First-principles data

Si [Fd-3m, #227], under equibiaxial tensile strain in the (100) plane, relaxed along the normal
functional: HSE06 on r²SCAN geometries
remark: on a coarse k-mesh that may miss the band edges
Eg at σ_max(r2SCAN): 0.00 eV

AsGa [F-43m, #216], periodically ordered alloy containing 1 Al_Ga per 4 Ga lattice sites, electrically neutral P-43m cell of Ga3AlAs4, shear loading along [11-2] on (111), fully relaxed apart from the imposed shear
functional: DFT-r2SCAN
remark: on a k-mesh that may miss the band edges
calculated E_LUMO − E_HOMO (shear strain = 0%, zero if carrier-doped by the guest): 1.26 eV
calculated E_LUMO − E_HOMO (shear strain = 1.4%, zero if carrier-doped by the guest): 1.22 eV
calculated E_LUMO − E_HOMO (shear strain = 3.5%, zero if carrier-doped by the guest): 1.14 eV
calculated E_LUMO − E_HOMO (shear strain = 7%, zero if carrier-doped by the guest): 1.01 eV
calculated E_LUMO − E_HOMO (shear strain = 10.5%, zero if carrier-doped by the guest): 0.81 eV
calculated E_LUMO − E_HOMO (shear strain = 14%, zero if carrier-doped by the guest): 0.60 eV